{"formula": "Cr₃Si(110) (Pm-3n) on top of CoSb₃(110) (Im-3)", "xc": "r2SCAN+rVV10", "d_min (film–substrate) [Å]": 2.57, "dipole potential step across the interface [eV]": -0.311}